Calculated properties

| Compound | Case | Functional | Remark | Result |
|---|---|---|---|---|
| gas-phase reaction SiI3OC(CH3)(CHC(CH3)(O)) → SiIOC(CH3)(CHC(CH3)(O)) + I2 | - | ωB97M(2)//PBE0-D3(BJ) | not checked against measurements | molar enthalpy of reaction at 298 K 186.0 kJ/mol |
| vapor-phase conversion of IrF<sub>6</sub> and SiH(CH<sub>3</sub>)<sub>3</sub> into IrHF<sub>5</sub> and SiF(CH<sub>3</sub>)<sub>3</sub> by exchange of ligands | - | CCSD(T)//ωB97X-D3(BJ) | not checked against measurements; strong spin-orbit coupling is left out | enthalpy change from reactants to products at 298 K -175.5 kJ/mol |
| gas-phase reaction RhH(CO)4 → RhH(CO)3 + CO | - | RPBE//PBE0-D3(BJ) | not checked against measurements | molar enthalpy of reaction at 298 K 65.2 kJ/mol |
| the gas-phase reaction Ir(EtCp)(cod) + HF → IrF(cod) + EtCpH | cod: 1,5-cyclooctadiene | ωB97M(2)//PBE0-D3(BJ) | not checked against measurements | reaction enthalpy change, ΔH<sub>rxn</sub> (298 K) 216.8 kJ/mol |
| gas-phase reaction SiH2(NHtBu)2 + HF → SiHF(NHtBu)2 + H2 | - | PBE0-D3(BJ) | - | reaction enthalpy change, ΔH<sub>rxn</sub> (298 K) -139.2 kJ/mol; ΔS<sub>rxn</sub> at 298 K and 1 bar -22 J/(mol K) |
| gas-phase reaction Al(iPr-amd)(C2H5)2 → Al(iPr-amd) + CH3CH2CH2CH3 | iPr-amd: N,N'-diisopropylacetamidinate | rev-vdW-DF2//PBE0-D3(BJ) | not checked against measurements | molar enthalpy of reaction at 298 K 142.0 kJ/mol |
| gas-phase reaction TeH(NiPr2) → TeH2 + iPrN=CMe2 | - | CCSD(T)//PBE0-D3(BJ) | not checked against measurements | reaction enthalpy change, ΔH<sub>rxn</sub> (298 K) 12.6 kJ/mol |
| gas-phase reaction Hf(CH3)2Cp2 → Hf(cyclo[CCHCHCHCH])(CH3)Cp + CH4 | - | ωB97M-V//PBE0-D3(BJ) | not checked against measurements | molar enthalpy of reaction at 298 K 228.6 kJ/mol |